| Compound | Space group | Case | Theory | Result |
|---|---|---|---|---|
| Ba6Ni5O15 | R32, rhombohedral | Se substituting for Ni (Se_Ni) (site 2 of 3), 1 in 5 | HSEsol | calculated widest band gap in the vicinity of the Fermi level 2.487 eV; calculated HOMO-LUMO gap 2.487 eV; net spin magnetization integrated over the cell 4 μ_B; largest atomic spin magnetic moment 1.660 μ_B |
| Mo3Ti(110) surface | Fm-3m, cubic | 6.6 Å film | SCAN+rVV10 | work function 4.74 eV |